Calculated properties

Compound & Functional & Remark & Fraction of the lowest unoccupied orbital localized on In [%] & Fraction of the lowest unoccupied orbital localized on Zn [%] & Fraction of the lowest unoccupied orbital localized on O [%] \\
\hline
amorphous In–Zn mixed oxide, In:Zn = 1:1 in at.% & DFT-HSE06 & a learned potential made the glass & 31 & 20 & 49 \\